We ran r²SCAN molecular dynamics on one impact of a neutral 25 eV C atom on β-Si3N4(0001), bare and reconstructed (incident along the normal, on a line that passes 1.78 Å from N 0.8 Å below the top and 0.46 Å from Si 1.9 Å below the top, slab at 0 K) (remark: not checked against measurements; one trajectory, not a mean) and found that its relaxed C depth below the highest host atom (negative above), for the C that stays is -1.2 Å, its broken-bond count in the slab among the atoms that remain, after relaxation is 4 and its new-bond count of the slab between retained atoms, after relaxing is 1.